{"formula": "Li2AlCrS4", "sg": "R-3m, No. 166", "xc": "PBE", "maximum atomic magnetic moment μ_max [μ_B]": 2.56, "magnetization [T]": 0.00, "energy by which FM order is favored over the best competing order [meV per magnetic atom]": -35.5}
{"formula": "VRhSn", "sg": "F-43m, No. 216", "xc": "r2SCAN", "cell volume per atom [A^3/atom]": 18.1}
{"formula": "Hf2Zr2Zn3", "sg": "I4/mmm, No. 139", "xc": "r2SCAN", "E_form [eV/atom]": -0.27}
{"formula": "Ca4Fe2Ti2O11", "sg": "Cc, No. 9", "xc": "r2SCAN", "maximum atomic magnetic moment μ_max [μ_B]": 3.73, "magnetization [T]": 0.00, "energy by which FM order is favored over the best competing order [meV per magnetic atom]": -249}
{"formula": "Cs2PoF6", "sg": "C2/m", "xc": "HSE06", "calculated smallest valence-to-conduction band separation at the same k-point [eV]": 6.56, "density ρ [g/cm^3]": 4.72, "energy relative to competing phases [meV/atom]": -26}
{"formula": "Rb2Li3MnS4", "sg": "Ibam, No. 72", "xc": "r2SCAN", "maximum atomic magnetic moment μ_max [μ_B]": 3.44, "magnetization [T]": 0.00, "absolute DOS spin polarization at E_F [%]": 0.0, "energy by which FM order is favored over the best competing order [meV per magnetic atom]": -163.4}
{"formula": "alpha-cesium lead chloride", "observed": "density 4.168 g/cm³ (cubic perovskite, 323 K, X-ray)", "xc": "r²SCAN+rVV10", "density ρ [g/cm^3]": 4.16, "energy relative to competing phases [meV/atom]": 27, "crystal binding energy relative to isolated atoms [eV/atom]": 3.37}
{"formula": "dysprosium(III) sulfide", "sg": "R-3c, No. 167", "xc": "r²SCAN+rVV10", "remark": "4f moments left out", "magnetic moment [μ_B/atom]": 0.00}
{"formula": "Zn2In2S5", "sg": "R3m, No. 160", "xc": "r²SCAN+rVV10", "E_form [eV/atom]": -0.79}
{"formula": "La2MnScO6", "sg": "P21/c, No. 14", "xc": "PBE", "cell volume per atom [A^3/atom]": 13.0}
{"formula": "GdNbPt6", "sg": "Fm-3m, No. 225", "xc": "r2SCAN", "density ρ [g/cm^3]": 17.91, "energy relative to competing phases [meV/atom]": 41, "crystal binding energy relative to isolated atoms [eV/atom]": 6.39, "density of states at the Fermi energy [per eV per atom]": 0.32}
{"formula": "Rb3As7", "sg": "P21, No. 4", "xc": "DD-RSH-CAM with spin-orbit coupling", "calculated DD-RSH-CAM minimum direct gap minus fundamental gap [eV]": 0.00}
{"formula": "Mn2OF2", "sg": "P-1, No. 2", "xc": "r²SCAN+U", "cell volume per atom [A^3/atom]": 13.1}
{"formula": "Na2SnSe2S", "sg": "Cc, No. 9", "xc": "HSE06", "calculated band gap [eV]": 2.22}
{"formula": "Y2PtTe2", "sg": "R-3m", "xc": "r²SCAN+rVV10", "magnetic moment [μ_B/atom]": 0.00}
{"formula": "K3BP2", "sg": "I4/mmm", "observed": "K3BP2 (monoclinic): density 1.802 g/cm³ (single crystal, X-ray density)", "xc": "r²SCAN+rVV10", "density ρ [g/cm^3]": 1.98, "crystal binding energy relative to isolated atoms [eV/atom]": 3.13}